With revPBE, we obtain for orthorhombic ordered Zr₀.₅Ti₀.₅Si (space group Pmn2₁, orthorhombic) (remark: doubtful: it includes the strain energy of another functional's geometry) a formation energy of -0.8 eV per atom.

With PW91, we obtain for monoclinic ordered Sn₀.₅Si₀.₅O₂ (space group P2, monoclinic) (remark: doubtful: it includes the strain energy of another functional's geometry) a formation energy of -2.1 eV per atom.

Calculations on trigonal ordered ZnSe₀.₇₅Te₀.₂₅ (space group P3m1, trigonal) with r2SCAN yield a formation energy of -0.7 eV per atom.

Calculations on orthorhombic TiNb₄VN₆ (space group Pmm2, orthorhombic) with LAK (remark: doubtful: it includes the strain energy of another functional's geometry) yield a formation energy of -1.2 eV per atom.